* PdNi3In6 in P3m1, neutral C interstitial, 30-atom cell, from the pure elements: hybrid DFT (HSE06) (remark: doubtful: it includes the strain energy of another functional's geometry) formation energy 3.80 eV
* SnGe$_{3}$ in #166, Sn$_{Ge}^{0}$ (site 3 of 3), Ge-rich limit, 32-atom supercell: PET-MAD-S 1.6 (machine-learned potential) formation energy 0.24 eV
* 6H-Ba$_{3}$SrTa$_{2}$O$_{9}$, V$_{Ta}^{0}$, supercell size: 30 atoms, reference: pure elements: DFT (r2SCAN) (remark: doubtful: the cell, or its vacuum, may be too small for this result) formation energy 17.86 eV
* Ag2CdI4 in I-42m, neutral Ag vacancy, 35-atom cell, from the pure elements: DFT (LDA) (remark: doubtful: it includes the strain energy of another functional's geometry) formation energy 0.91 eV
* Pd$_{2}$Sn$_{4}$Sb in #166, Sn$_{Sb}^{0}$, supercell size: 28 atoms, reference: pure elements: DFT (r2SCAN) formation energy -0.10 eV
* Ta$_{3}$MoS$_{6}$Se$_{2}$ in #44, V$_{Ta}^{0}$ (next to 4 S and 2 Se), supercell size: 24 atoms, reference: pure elements: DFT (LDA) (remark: doubtful: it includes the strain energy of another functional's geometry) formation energy 6.33 eV
* TiSi$_{2}$C$_{3}$ in #8, V$_{C}^{0}$ (site 2 of 6), supercell size: 48 atoms, reference: pure elements: DFT (r2SCAN) formation energy 2.90 eV
* Ni$_{3}$Si in #139, V$_{Ni}^{0}$ (site 3 of 3), Ni-rich limit, 32-atom supercell: rMS-RPBEl (remark: doubtful: it includes the strain energy of another functional's geometry) formation energy 1.09 eV
* HfCoSi in #62, Si$_{Hf}^{0}$, supercell size: 24 atoms, reference: pure elements: hybrid DFT (HSE06) (remark: doubtful: it includes the strain energy of another functional's geometry) formation energy 3.30 eV
* Zr$_{2}$CrIr$_{2}$CuAl$_{2}$ in #115, Cr$_{Cu}^{0}$, supercell size: 32 atoms, reference: pure elements: PET-OMat-S (machine-learned potential) formation energy 0.57 eV
* Cd$_{3}$Hg$_{3}$S$_{5}$Te in #156, Cd$_{i}^{0}$, supercell size: 36 atoms, reference: pure elements: DFT (r2SCAN) formation energy 0.55 eV
* MgTiNi$_{4}$ in #216, Ni$_{Ti}^{0}$, supercell size: 24 atoms, reference: pure elements: DFT-PBEsol formation energy 2.02 eV
* Ca$_{2}$Pt$_{3}$Zn in #166, H$_{i}^{0}$, supercell size: 24 atoms, reference: pure elements: vdW-DF-cx (remark: doubtful: it includes the strain energy of another functional's geometry) formation energy 0.00 eV
* Ba2Cu4SnGe3 in P-4m2, neutral Ba vacancy, 30-atom cell, from the pure elements: DFT-PBEsol (remark: doubtful: it relaxed to a cell whose proportions differ from the given one's by over 8%) formation energy 3.58 eV
* In$_{5}$Al$_{2}$As$_{6}$Sb in #8, As$_{Al}^{0}$ (next to 4 As), supercell size: 28 atoms, reference: pure elements: hybrid DFT (HSE06) (remark: doubtful: it includes the strain energy of another functional's geometry) formation energy 2.52 eV
* TaNb$_{4}$Se$_{2}$S$_{2}$ in #12, S$_{i}^{0}$, supercell size: 27 atoms, reference: pure elements: PET-OMat-S (machine-learned potential) formation energy 3.13 eV